| Crystal | System | Functional | Remark | Result |
|---|---|---|---|---|
| initially clean a-InGaZnO4 with substitutional S_O at an areal density of 12.0 nm⁻² | 1.16 nm² surface cell | r2SCAN+rVV10 | a rebuilt layer, which a real surface needn't reach; from a provisional projection; one patch of a glass that a learned potential made; the slab may be too thin | mean ICOHP of the intact back bonds to O before the modification (surface Ga bonded to 1 S of the added atoms) -5.70 eV; mean ICOHP of the intact back bonds to O after the modification (surface Ga bonded to 1 S of the added atoms) -5.70 eV |
| rearranged configuration of a-SiO2 with surface OH after HF adsorption at 5.5 molecules/nm² | 1.45 nm² surface cell | r2SCAN+rVV10 | a rebuilt layer, which a real surface needn't reach; from a provisional projection; one patch of a glass that a learned potential made | mean ICOHP of the intact back bonds to O before the modification (lifted surface Si bonded to 3 F of the added atoms) -9.05 eV; mean ICOHP of the intact back bonds to O after the modification (lifted surface Si bonded to 3 F of the added atoms) -8.43 eV |
| Y2O3(111) (bixbyite phase, hydroxylated, 3.1 μ-OH/nm²) + 3.1 adsorbed HF/nm² | 1.94 nm² surface cell | r2SCAN+rVV10 | a rebuilt layer, which a real surface needn't reach; from a provisional projection | mean ICOHP of the intact back bonds to O before the modification (surface Y bonded to 1 F of the added atoms) -3.54 eV; mean ICOHP of the intact back bonds to O after the modification (surface Y bonded to 1 F of the added atoms) -3.28 eV |
| a rearranged form of bare β-Ga2O3(010), after adsorbing 2.9 H per nm² | 1.37 nm² cell | r2SCAN+rVV10 | a rebuilt layer, which a real surface needn't reach; from a provisional projection | mean ICOHP of the intact back bonds to O before the modification (surface Ga bonded to 1 H of the added atoms) -4.03 eV; mean ICOHP of the intact back bonds to O after the modification (surface Ga bonded to 1 H of the added atoms) -5.17 eV |
| surface-fluorinated rutile SnO2(110) with F in terminal (4.7 nm⁻²) and bridging (4.7 nm⁻²) sites, plus 2 F in place of each of 1.6 O atoms per nm² | 1.29 nm² surface cell | r2SCAN+rVV10 | a rebuilt layer, which a real surface needn't reach; from a provisional projection; sensitive to the slab's thickness | mean ICOHP of the intact back bonds to O before the modification (surface Sn bonded to 1 F of the added atoms) -4.52 eV; mean ICOHP of the intact back bonds to O after the modification (surface Sn bonded to 1 F of the added atoms) -4.68 eV |
| initially clean monoclinic HfO2(-111) with 5.3 O atoms per nm² replaced by S | 1.31 nm² surface cell | r2SCAN+rVV10 | from a provisional projection | mean ICOHP of the intact back bonds to O before the modification (surface Hf bonded to 1 S of the added atoms) -4.50 eV; mean ICOHP of the intact back bonds to O after the modification (surface Hf bonded to 1 S of the added atoms) -4.55 eV |
| initially bare monoclinic ZrO2(-111), after adsorbing 1.5 HF per nm² | 1.33 nm² cell | r2SCAN+rVV10 | from a provisional projection | mean ICOHP of the intact back bonds to O before the modification (surface Zr bonded to 1 F of the added atoms) -4.45 eV; mean ICOHP of the intact back bonds to O after the modification (surface Zr bonded to 1 F of the added atoms) -3.84 eV |
| hydroxyl-covered MgO(111) with a starting bridging OH coverage of 13.1 nm⁻², after HF adsorption to 8.7 nm⁻² | 0.92 nm² surface cell | r2SCAN+rVV10 | a rebuilt layer, which a real surface needn't reach; from a provisional projection | mean ICOHP of the intact back bonds to O before the modification (surface Mg bonded to 2 F of the added atoms) -1.39 eV; mean ICOHP of the intact back bonds to O after the modification (surface Mg bonded to 2 F of the added atoms) -1.40 eV |
| F-substituted rutile TiO2(110) (initially bare, 3.5 O/nm² replaced, 2 F per O) | 1.15 nm² surface cell | r2SCAN+rVV10 | from a provisional projection; sensitive to the slab's thickness | mean ICOHP of the intact back bonds to O before the modification (surface Ti bonded to 1 F of the added atoms) -4.24 eV; mean ICOHP of the intact back bonds to O after the modification (surface Ti bonded to 1 F of the added atoms) -3.97 eV |
| TiN(111), with a full layer of O in the places of the next N, after adsorbing 3.2 F per nm² | 0.93 nm² surface cell | r2SCAN+rVV10 | a rebuilt layer, which a real surface needn't reach; from a provisional projection | mean ICOHP of the intact back bonds to O before the modification (lifted surface Ti bonded to 1 F of the added atoms) -4.21 eV; mean ICOHP of the intact back bonds to O after the modification (lifted surface Ti bonded to 1 F of the added atoms) -5.66 eV |
| amorphous Al2O3 with 14.4 HCl nm⁻² adsorbed on the clean surface | 1.11 nm² surface cell | r2SCAN+rVV10 | a rebuilt layer, which a real surface needn't reach; from a provisional projection; one patch of a glass that a learned potential made | mean ICOHP of the intact back bonds to O before the modification (surface Al bonded to 1 Cl of the added atoms) -6.20 eV; mean ICOHP of the intact back bonds to O after the modification (surface Al bonded to 1 Cl of the added atoms) -5.40 eV |
| hydroxyl-terminated cubic bixbyite In2O3(111) carrying 3.4 bridging OH groups per nm², after 1.1 OH groups per nm² were each replaced by one Br | 1.78 nm² surface cell | r2SCAN+rVV10 | from a provisional projection | mean ICOHP of the intact back bonds to O before the modification (surface In bonded to 1 Br of the added atoms) -3.42 eV; mean ICOHP of the intact back bonds to O after the modification (surface In bonded to 1 Br of the added atoms) -3.52 eV |
| initially clean w-ZnO(10-10) with 11.9 × 10¹⁴ adsorbed H atoms/cm² | 1.34 nm² surface cell | r2SCAN+rVV10 | from a provisional projection | mean ICOHP of the intact back bonds to O before the modification (surface Zn bonded to 1 H of the added atoms) -2.41 eV; mean ICOHP of the intact back bonds to O after the modification (surface Zn bonded to 1 H of the added atoms) -1.52 eV |
| rearranged configuration of a-Ta2O5 with surface OH after HF adsorption at 1.6 molecules/nm² | 1.27 nm² surface cell | r2SCAN+rVV10 | from a provisional projection; one patch of a glass that a learned potential made | mean ICOHP of the intact back bonds to O before the modification (surface Ta bonded to 1 F of the added atoms) -6.40 eV; mean ICOHP of the intact back bonds to O after the modification (surface Ta bonded to 1 F of the added atoms) -6.03 eV |